Calculated properties

A Zn dopant on a Ga site in tetragonal Cu2InGaSe4 (space group I-42m) (1 out of 4) was studied in GAM, where its substitution energy equals 0.47 eV. Within r²SCAN, a S dopant on a P site (next to 3 Ta and 3 W) in hexagonal TaW2MoP4 (space group P-6m2) (1 out of 16) is found to have a substitution energy of 0.49 eV. Within optB88-vdW, a Pb dopant on a Sr site in tetragonal BaSrAg2Te2F2 (space group P4mm) (1 out of 4) is found to have a substitution energy of 3.76 eV. Within r²SCAN, Pd substituting for Co in CoSi4 (space group I4/mmm) (1 in 5) is found to have a substitution energy of 1.34 eV.